First-principles data

Compound	Symmetry	System	Method	Remark	Result
2H-SnS2	P-3m1	-	PBE+D3(BJ)	-	volume 22 Å³/atom
HfZrSi2O8	Pm	-	PBEsol	-	hole mass (harmonic mean over directions) 2.586 m_e
InAlGa4As6	P3m1	-	LDA	doubtful: the gap is so narrow that the bands may be crossed or inverted	calculated band gap 0.1 eV
Sc2InAlN4	Cm	neutral aluminum-on-scandium antisite defect (site 1 of 2), supercell of 32 atoms	PBEsol0	-	calculated widest gap near the Fermi level 3.370 eV; calculated gap between filled and empty levels 3.370 eV
Nb2AlC MAX phase	-	(10-10) face, 5.4-Å-thick slab	PBE	doubtful	density of states within about 0.2 eV of the Fermi level 0.562 states/eV per atom
FeIrMn2	Fm-3m	neutral missing iridium atom, supercell size: 32 atoms, reference: pure elements	PET-OMat-S (machine-learned potential)	-	formation energy 2.2 eV
bcc Fe	Im-3m	(001) surface, 15.6 Å film	PBE+rVV10L	-	density of states within about 0.2 eV of the Fermi level 1.129 states/eV per atom; spin polarisation near the Fermi level 3.32 %; largest spin moment on one atom 2.963 μB
CaMgRh4O8	F-43m	-	PBEsol	-	volume 12 Å³/atom